Computed values

Crystal & Symmetry & Method & B0 [GPa] \\
\hline
Cu2Rh & Cmcm, orthorhombic & DFT (PBEsol) & 200 \\